{"formula": "ordered In0.25Al0.75As", "sg": "P-43m", "case": "Ba on the In site, ordered alloy", "xc": "DD-RSH-CAM", "remark": "this method missed its lab check on levels", "zero-phonon line (ZPL) for electron capture at q = 0 [eV]": 1.28, "structural relaxation energy after a defect of charge 0 captures an electron [eV]": 0.25, "average phonon energy ⟨ħω⟩ for electron trapping at a defect of charge 0 [meV]": 23, "classical activation energy for non-radiative electron capture by a centre of charge 0 [eV]": 1.07, "free-to-bound emission peak (radiative electron capture, initial q = 0) [eV]": 1.03, "FWHM at 300 K of the luminescence from electron capture by a centre of charge 0 [eV]": 0.28}
{"formula": "the fourth transition state in the aqueous cleavage of the Si-N bond of Si(NH2)2(OH)-NHSiH3 (a cluster model of silicon nitride) by water", "case": "2 further explicit waters, in pure water, associative path; at this point: Si-N breaks", "xc": "B3LYP-D4/C-PCM", "Si–N distance to the leaving group [Å]": 2.424, "abs(ν_imag) [1/cm]": 168}
{"formula": "non-crystalline TiO2", "case": "reaction Ti-O + CH3OH → Ti-OCH3 + H-O of one molecule with one Ti-O bond, a single typical 1.95 Å bond between the attacked Ti (bound to 6 O) and the leaving O (bound to 3 Ti, angles to the bond 107° and 135°)", "xc": "r2SCAN+rVV10", "remark": "a learned potential made the glass; other bonds change too", "ZPVE contribution to the reactant-complex energy (w.r.t. the infinitely separated molecule and glass) [eV]": 0.18}
{"formula": "H:Si(001)-2×1", "case": "band of the twist of BH2 bonded to two Ge (one mode per cell) at the reacting site after the step BH3(g) + H* → BH2* + H2(g) (at a surface Ge atom next to Ge), computational cell 2.4 nm² in area", "xc": "r2SCAN+rVV10", "remark": "not checked against measurements; the product may have lower forms", "surface-normal component of the infrared intensity per cell [km/mol]": 0.0}
{"formula": "a-In-Zn-O (cation ratio In:Zn = 5:1)", "case": "O atom (bonded to 3 In and 1 Zn at 2.05 to 2.33 Å), sample 7, generated by quenching, no defect introduced", "xc": "r2SCAN with semicore states", "remark": "such values missed their lab check; a learned potential made the glass", "¹⁷O quadrupolar coupling constant C_Q [MHz]": 1.78}
{"formula": "a-In–Ga–Zn–O with cation ratio In:Ga:Zn = 1:4:1", "case": "O atom (bonded to 3 Ga; 3.98 Å from the defect) at an O vacancy (charge +2; the missing O was bonded to 2 Ga and 1 Zn; nearest metals Ga at 2.1 Å, Ga at 2.4 Å, Ga at 2.8 Å, Ga at 3.0 Å and Zn at 3.2 Å)", "xc": "HSE06 on r2SCAN geometries", "remark": "such values missed their lab check; a learned potential made the glass", "¹⁷O quadrupolar coupling constant C_Q [MHz]": 5.61}
{"formula": "one Sr atom on free-standing monolayer 1T-TiS2 with one S vacancy in the upper face", "case": "where it lands from above, in a periodic sheet of 47 atoms", "xc": "r2SCAN+rVV10", "work function of the face carrying the atom [eV]": 4.65}
{"formula": "wurtzite AlN", "sg": "P63mc", "case": "Mg on Al's site next to Zn on Al's site, charge +1, spin 3/2, about C1 symmetry, nucleus: Al with 4 N at 1.87 to 1.91 Å, 1.91 Å from the atom with the most spin, mean of 2 alike", "xc": "DD-PBE0 on HSE06 geometries", "remark": "the ground state is unsure; the isotropic part lacks core polarization", "²⁷Al isotropic hyperfine coupling constant [MHz]": -8.45, "b(²⁷Al) = (A_∥ − A_iso)/2 [MHz]": 0.37}
{"formula": "a-Ga-Zn-O (cation ratio Ga:Zn = 1:2)", "case": "O atom (bonded to 1 Ga and 3 Zn at 1.92 to 2.09 Å), sample 3, generated by quenching, no defect introduced", "xc": "LAK on r2SCAN geometries", "remark": "such values missed their lab check; a learned potential made the glass", "¹⁷O quadrupolar coupling constant C_Q [MHz]": -3.54}
{"formula": "clean Cu(111) surface", "case": "W atom (in Cl4W; bonded to 4 Cl, and to 4 Cu of the surface) of the adsorbed product of the step WCl5 → WCl4* + Cl*, θ = 1.14 nm⁻²", "xc": "r2SCAN ΔSCF on r2SCAN+rVV10 geometries", "remark": "its lab check passed, but had no case like this; may be in another magnetic state; its calibration, in a metal, may not carry over; the product may have lower forms; less sure for a transition metal in a compound", "binding energy of the W 4f7/2 photoemission line (zero at the Fermi level, calibrated using one measured line) [eV]": 31.39}
{"formula": "a-In–Ga–Zn–O with cation ratio In:Ga:Zn = 4:1:1", "case": "O atom (neighbours Ga at 1.87 Å (which has 4 O), Ga at 1.98 Å (4 O), Zn at 2.05 Å (3 O), In at 2.18 Å (5 O); 2.54 Å from the defect) at an O vacancy (charge 0; the missing O was bonded to 2 In, 1 Ga and 1 Zn; nearest metals Zn at 1.7 Å, Ga at 1.7 Å, In at 2.4 Å, In at 2.4 Å and Ga at 3.3 Å)", "xc": "r²SCAN", "remark": "not checked against measurements; a learned potential made the glass; with the core hole its sign may differ", "ΔE_B(O 1s, initial state) with respect to the pristine-film O average [eV]": 0.89, "ΔE_B(O 1s, initial state) with respect to the same site in the defect-free cell [eV]": 0.37}
{"formula": "Ti diffusion along the coincidence interface of Rh(111) with N-terminated TiN(111)", "case": "matched at 16:13 surface cells, rotated by 13.9°, TiN strained by -0.4% and -0.4%", "xc": "r²SCAN", "remark": "this method missed its lab check; an idealized interface", "relative energy of substitutional Ti, referenced to the most stable Ti state there [eV]": 0.00, "ΔE(Ti_Rh–V_Rh) vs. the lowest-energy Ti configuration there [eV]": 0.41}
{"formula": "MoPt2-type WPt2", "case": "(001)-oriented single crystal, current in the (001) plane at 90° to [100], completely diffuse boundary scattering at the surfaces", "xc": "r2SCAN + a Boltzmann size-effect model", "remark": "not checked against measurements; its bulk resistivity comes from a calculation that missed its lab check", "resistivity of a 5 nm wide square wire at 295 K [μΩ·cm]": 46.4, "resistivity of a 10 nm wide square wire at 295 K [μΩ·cm]": 33.2, "resistivity of a 20 nm wide square wire at 295 K [μΩ·cm]": 26.6}
{"formula": "a-Ga-Zn-O (cation ratio Ga:Zn = 5:1)", "case": "O atom (neighbours Ga at 1.85 Å (which has 4 O), Ga at 1.89 Å (5 O), Ga at 2.06 Å (6 O)), sample 6, generated by quenching, no defect introduced", "xc": "LAK ΔSCF on r2SCAN geometries", "remark": "not checked against measurements; a learned potential made the glass", "core-electron binding energy shift ΔCEBE of O 1s from the O mean in the defect-free film [eV]": -0.43}
{"formula": "InMe3/Nb(110) adsorption system with no coadsorbates", "case": "coverage 0.81 per nm², reacted: split into InCH3 (on Nb) and 2 × CH3 (on Nb), 2 In-C bonds opened", "xc": "vdW-DF2", "remark": "the same calculation in r2SCAN+rVV10 missed its lab check; other products may be lower", "reactive adsorption energy from the gas (negative if exothermic) [eV]": -2.92}
{"formula": "an O vacancy near the interface of SiO2 on relaxed Si0.25Ge0.75(001)", "case": "1.6 Å into the amorphous SiO2 from interface 2, at a site bonded to 2 Si", "xc": "TASK", "remark": "one site in one model; shallow levels aren't counted", "charge state stable throughout the band gap of Si0.25Ge0.75 [e]": 0.00}